4H-SiC, interstitial F atom paired with Ga on the Si site (F_i–Ga_Si), 4H polytype, charge -1, spin 1/2, on the hexagonal site of Si, about C1 symmetry, nucleus: Si with 4 C at 1.83 to 1.89 Å, 1.83 Å from the atom with the most spin, mean of 2 alike by r2SCAN on HSE06 geometries (remark: this charge is never the stable one; the isotropic part lacks core polarization) -> Fermi-contact hyperfine coupling a for silicon-29 28.8 MHz, ²⁹Si anisotropic HFCC A_aniso (A∥ = A_iso + 2A_aniso) -0.86 MHz